## MgO/ZnO superlattice (rock salt, (110) orientation), 2 and 2 cation planes in turn, stress-free
r2SCAN+rVV10 results
remark: not checked against measurements
energy with respect to 0.5 rock-salt MgO + 0.5 wurtzite ZnO: 72.1 meV per formula unit